DFT results

[DFT (PBEsol)] rock-salt SrSe [Fm-3m], +3% biaxial strain in the (001) plane, other dimensions held (remark: without LO-TO splitting): highest optical phonon frequency at Γ = 141 cm⁻¹ [experiment: unstrained SrSe (Fm-3m): zone-centre TO phonon 141 cm⁻¹]